formula, functional, remark, result
Ca2Si(100)/HfSiO4(110), r2SCAN+rVV10, -, work per unit area to separate the interface into two free surfaces 0.800 J/m^2; shortest distance across the interface 2.27 Å; interfacial dipole shift -1.36 eV
As2S3(010)/GaSe(0001) (P6_3/mmc), r2SCAN+rVV10, -, work per unit area to separate the interface into two free surfaces 0.221 J/m^2; shortest distance across the interface 3.36 Å; interfacial dipole shift 0.0774 eV
cubic CuI(110)/Ca3WO6(001), r2SCAN+rVV10, -, work per unit area to separate the interface into two free surfaces 0.735 J/m^2; shortest distance across the interface 1.84 Å; interfacial dipole shift 1.57 eV
K2PtCl6(111)/ZrSe2(0001), r2SCAN+rVV10, -, work per unit area to separate the interface into two free surfaces 0.266 J/m^2; shortest distance across the interface 3.35 Å; interfacial dipole shift -0.102 eV
ZrTe(10-10)/PbZrO3(001), r2SCAN+rVV10, this method failed a lab check: work of separation, work per unit area to separate the interface into two free surfaces 0.371 J/m^2
Fm-3m NiSi2(111) on P63/mmc Mg(0001), r2SCAN+rVV10, -, work per unit area to separate the interface into two free surfaces 1.66 J/m^2; shortest distance across the interface 2.58 Å; CPD 0.758 eV
AlSb(110)/rhombohedral LaAlO3(11-20), r2SCAN+rVV10, -, work per unit area to separate the interface into two free surfaces 1.17 J/m^2; shortest distance across the interface 1.79 Å; interfacial dipole shift 1.25 eV
LiZnN(110)/AlP(110), r2SCAN+rVV10, -, work per unit area to separate the interface into two free surfaces 1.41 J/m^2; shortest distance across the interface 1.75 Å; interfacial dipole shift -2.12 eV